compound & symmetry & system & theory & remark & axial ⁶¹Ni hyperfine coupling b (A∥ = a + 2b) [MHz] \\
\hline
4H-silicon carbide & No. 186 & Ni interstitial (Ni$_\text{i}$), 4H polytype, charge +1, spin 1/2, about Cs symmetry, nucleus: Ni with 4 C at 1.90 to 2.07 Å and 6 Si at 2.22 to 2.37 Å, part of the defect and with the most spin & HSE & transition-metal guests' couplings missed their lab check; the orbital term is left out, and may be large & 61.5 \\